DFT results

formula & symmetry & system & method & calculated min. direct gap [eV] \\
\hline
NaAuTe & P63/mmc & -0.5% uniaxial strain along [0001] & B3LYP & 0.588 \\
HfGeSi2O8 & I-4m2 & -1.6% biaxial strain in the (001) plane & PBE0@PBE & 3.792 \\